Computed values

Within B2GP-PLYP-D3(BJ)//ωB97X-D3(BJ), the gas-phase dissociative ionization e⁻ + SiEt3Cl → SiEt2Cl⁺ + C2H5 + 2 e⁻ (remark: not checked against measurements) is found to have a reaction threshold energy from thermochemistry at 0 K of 10.21 eV.